Simulation summary

According to r2SCAN+rVV10, CsGaSe<sub>2</sub>-mC16(010) (space group C2/c, #15) has an ionization energy of 4.72 eV.
At the r2SCAN+U+rVV10 level, tetragonal Cu(NO<sub>3</sub>)<sub>2</sub>(203) (space group P4<sub>1</sub>2<sub>1</sub>2, #92) shows an ionization energy of 7.02 eV.
At the r²SCAN level, tetragonal Y<sub>3</sub>PON<sub>4</sub>(101) (space group I4/mcm, #140) shows an ionization energy of 4.58 eV.
According to r2SCAN+rVV10, the (010) surface of Tl2ThTe3 (space group Fddd) has an ionization energy of 4.86 eV.